Calculated properties

With r2SCAN, we obtain for BAs (F-43m) at a substitutional Sn doping level of 5.7×10²⁰ cm⁻³ (B-site dopant fraction x = 1.56%) (periodic array of neutral dopants, at the undoped r2SCAN lattice, no spin-orbit coupling) (remark: the same calculation in HSE06 missed its lab check) a calculated bandgap shift of the undoped host with the same number of added electrons and a uniform compensating background of -0.005 eV, an optical effective mass m*_opt of the dopant-free host with as many extra electrons and a uniform neutralizing background of 0.330 mₑ and an unscreened ωp of the jellium-compensated pristine host at equal electron concentration of 1.54 eV. Calculations on a Mo vacancy near the amorphous HfO2/monolayer MoS2 interface (3.0 Å into the monolayer MoS2 from interface 1, at a site bonded to 6 S) with HSE06+D3(BJ) (remark: one site in one model) yield a net spin moment, q = +4 of 0.00 μ_B and a shortest S-S distance across the vacancy in charge state +4 of 2.08 angstrom.